According to DFT-r2SCAN, AuOF [R-3] has a shear modulus G of 12.9 GPa, a Young modulus of 35.0 GPa, a Poisson's coefficient ν of 0.35, a calculated density of 7.20 g/cm3, an inverse volume compressibility of 35.8 GPa and a universal anisotropic index of 5.5.